Calculated properties

(001)-oriented PtCo surface [Pmma, #51], 9.1 Å thick film / PBEsol / calculated bandgap 0.00 eV [experimental value: bulk PtCo (P4/mmm): band gap = 0 eV (metallic, no gap)]
InGa2As2Sb [P3m1] / PET-OMAD-S (machine-learned potential) / lowest optical phonon frequency at Γ (imaginary shown as negative) 40.71 1/cm
(100)-oriented Cu₂Co surface [I4/mmm, #139], 4.9 Å thick film / PBEsol / surface energy σ 2.09 J m-2
(100)-oriented FeW₂B₂ surface [Immm, #71], 11.1 Å thick film / PBEsol (remark: doubtful) / electron work function 4.74 eV
PbHgS₂ [P4/mmm, #123] / WC (remark: doubtful: it includes the strain energy of another functional's geometry) / E_mix (ref. PbS and HgS, both Fm3̄m) 44.54 meV/atom
(0001)-oriented A-type scandium oxide surface, 16.7 Å thick film / PBE / E_vac − E_CBM 3.13 eV
Cu₄CsAs₃ [P4/mmm, #123] / BLYP / DOS within ~0.4 eV of E_F 0.519 states/eV per atom
TiSn2SSe5 [P3m1], neutral Ti vacancy, 36-atom cell / PBE+D3(BJ) / mean outward displacement of first-shell atoms from the defect site -0.039 Å / largest host-atom relaxation distance 0.204 Å